Compound; Space group; System; Method; EA [eV]
Cd2HgTe3; I-4m2, tetragonal; (100)-oriented surface, 7.1 Å film; LDA; 4.27